First-principles data

C15H18O3 [C2] / r2SCAN+rVV10 / closest H–O contact distance 0.97 angstrom / closest C–H contact distance 1.08 angstrom / closest C–O contact distance 1.21 angstrom / closest C–C contact distance 1.33 angstrom
CoSc$_5$ [C2/m, monoclinic] / DFT-r2SCAN / closest Sc–Co contact distance 2.65 angstrom / closest Sc–Sc contact distance 3.07 angstrom